HgTc2O8 (P-3) by G₀W₀@r²SCAN, before the exciton => calculated Eg (G0W0, no excitonic correction) 4.38 eV
(110) BiRhTe surface (P2_13) by r²SCAN+rVV10 => E_surf 1.17 J/m2